Simulation summary

TPSS run on KCl2 (C2/m, #12), (010) surface plane, 8.6 Å thick film finished: VBM depth below vacuum = 6.00 eV
HSE run on ZnAuRh2Ba4 (P-6m2, #187), (11-20) surface plane, 4.5 Å thick film finished: calculated bandgap energy = 0.00 eV
HSE run on Ga2Zn2SrBa2 (R-3m, #166), neutral Sr vacancy, cell size N_atoms = 28 finished: density of states N(E) averaged over approximately E_F ± 0.4 eV = 0.703 states/eV per atom
r²SCAN run on LaTa2Fe3 (P4/mmm) (remark: doubtful: a missing or small moment may come from starting with too little spin, or none) finished: formation energy from the elements = 0.23 eV atom⁻¹
r2SCAN-L run on InPd9Mg2 (P4/mmm, #123), neutral Mg-on-Pd antisite defect (site 3 of 4), cell size N_atoms = 24 finished: density of states N(E) averaged over approximately E_F ± 0.4 eV = 0.713 states/eV per atom
r²SCAN run on ZnAg6O8 (Fm-3m, #225) finished: calculated bandgap energy = 0.00 eV
HSE run on In2Au3Sb (Cmcm, #63), (010) surface plane, 11.1 Å thick film finished: calculated bandgap energy = 0.00 eV
HSE run on MnSe (I-4m2, #119), Al-for-Mn substitution, substituted fraction x = 1/16 (remark: doubtful: it includes the strain energy of another functional's geometry) finished: ΔE_sub = 1.75 eV
GGA-PBEsol run on Ba2Pt3PdZn4 (P-4m2), neutral Zn vacancy (site 2 of 3), 30-atom cell finished: density of states N(E) averaged over approximately E_F ± 0.4 eV = 0.313 states/eV per atom
GGA-PBEsol run on RuY2Ca, slab cut parallel to the (110) plane, ~10 Å thick, indexed on the ordered crystal's axes finished: work function φ = 3.15 eV
r²SCAN run on Ni3Sb (I4/mmm, #139), neutral Ni vacancy (site 2 of 3), cell size N_atoms = 32 finished: average outward movement of the atoms coordinating the defect site = -0.015 angstrom, maximum atomic displacement in the host lattice = 0.077 angstrom
HSEsol run on Ni3B (Cmcm, #63), (100) surface plane, 6.8 Å thick film (remark: doubtful: it includes the strain energy of another functional's geometry) finished: γ_surf = 2.95 J/m2
r²SCAN run on Ti3CN2 (P4/nmm), neutral C vacancy, 48-atom cell, from the pure elements finished: energy of formation = 1.30 eV
r²SCAN run on GaZn2Sc (P4/mmm, #123), neutral Ga vacancy, cell size N_atoms = 32 finished: density of states N(E) averaged over approximately E_F ± 0.4 eV = 0.515 states/eV per atom
HSE run on CuMgP (P63/mmc, #194), Ga-for-Mg substitution, doped with 12.5% gallium finished: density of states N(E) averaged over approximately E_F ± 0.4 eV = 0.144 states/eV per atom
PBEsol+DMFT run on Al4GaRhSc (P4/mmm, #123), Zn-for-Al substitution, substituted fraction x = 1/16 finished: maximum dynamically screened moment of a d shell in the paramagnetic state = 0.024 Bohr magnetons, largest instantaneous d-shell magnetic moment = 1.085 Bohr magnetons